With DFT-PBEsol, we obtain for NiAs-type PtBi in P63/mmc, no. 194 a lattice constant a of 4.361 Å and a lattice constant c of 5.492 Å. When it is measured, a = 4.31, c = 5.49 Å (NiAs type).
Calculations on Mo(C6H6)2 adsorbed on silicon (100)-(2×1) terminated with one H per dimer atom (undissociated, 0.85 molecules/nm²) with r2SCAN+rVV10 (remark: not checked against measurements; the gap nearly closes, so it's sensitive to the cell and method) yield an adsorption energy (negative if bound) of -0.59 eV.